Computed values

r2SCAN+D3(BJ) run on Nb2Te in P4/nmm, neutral Nb-on-Te antisite, 24-atom cell, Te-rich finished: defect formation enthalpy ΔHf = 3.1 eV
r2SCAN+D3(BJ) run on Bi2SSeI2, Cl substituting for I (site 2 of 2) in a sheet, 1 in 12 (remark: doubtful: it includes the strain energy of another functional's geometry) finished: energy of substitution = -0.5 eV
TASK run on NpNa4O5 in I4/m, Cl substitutional on O (6-fold site), 1 out of 20 finished: net spin magnetic moment per cell = 5 μB, maximum local spin moment = 1.750 μB
HISS run on Nb2HfCN2 (100) surface in I4mm, film thickness 9.4 Å finished: near-Fermi-level density of states (DOS, window half-width ≈ 0.2 eV) = 0.228 states/eV per atom
TM run on MAX-phase GaMo2C, Pd substitutional on Ga, 1 out of 8 finished: near-Fermi-level density of states (DOS, window half-width ≈ 0.4 eV) = 0.600 states/eV per atom
DFT-r2SCAN run on GaTa4C3 in P63/mmc, Si substitutional on Ga, x_Si = 16.7% finished: a-axis length = 3.140 Å, c-axis length = 23.69 Å, doped-site bond distance d_avg, averaged over the 12 nearest neighbours = 2.953 Å, relative change in mean atomic volume = -0.308 %
HSE03+SOC run on Cs2PbZn2S4 in C2/m, (010) surface, 6.1 Å film finished: computed Eg^dir = 2.141 eV
DFT-HSE06 run on MgZn4Se4Te in Imm2 finished: formation energy = -0.9 eV/atom